Al$_{2}$SbP(11-20) surface (space group R3m) / the study of adsorption in HSE06+D4 (starting from r2SCAN+rVV10's structures) / O* adsorption energy ΔE$_{ads}$ (hybrid DFT, HSE06+D4): -0.14 eV